DFT results

amorphous InGaZnO4 of low density (4.75 g/cm³), O atom (bonded to 3 Ga; to 1 In and 3 Ga without the defect; 3.65 Å from the defect) at interstitial H (charge -1; as H on metal; nearest metals Zn at 1.6 Å, In at 2.1 Å, Zn at 2.1 Å, Ga at 3.0 Å and In at 3.2 Å) | LAK on r2SCAN geometries (remark: such values missed their lab check; a learned potential made the glass; usually not the lowest form at this charge) | electric quadrupole coupling constant C_Q of the O-17 nucleus 4.72 MHz